Simulation summary

At the r2SCAN+rVV10 level, TaSi5C6 in P3m1 shows a density of states within about 0.4 eV of the Fermi energy of 0.156 states/eV per atom.

According to PBE+D3(BJ), TaNbW2S4Se4 in P-6m2 (-1.6% biaxial strain in the (0001) plane) has a density of states within about 0.4 eV of the Fermi energy of 0.394 states/eV per atom, a strain-induced change in total energy of 8.019 meV atom⁻¹ and an average in-plane stress (σ$_{xx}$ + σ$_{yy}$)/2 (tensile > 0) of -4.161 GPa.

At the r²SCAN level, WSn3Te8 in P-6m2 (on the lattice of WMo3Te8) shows a density of states within about 0.4 eV of the Fermi energy of 0.562 states/eV per atom.

According to DFT-LDA, Si5GeSb8 in Pm has a density of states within about 0.4 eV of the Fermi energy of 0.326 states/eV per atom.